LiSr2CuO4 (P4/mmm) by hybrid DFT (HSE06) -> lowest optical phonon at the zone centre (negative if imaginary) 106.4 cm⁻¹
CdY$_{3}$N (Pmmm) by DFT (LDA) -> lowest optical phonon at the zone centre (negative if imaginary) 60.71 cm⁻¹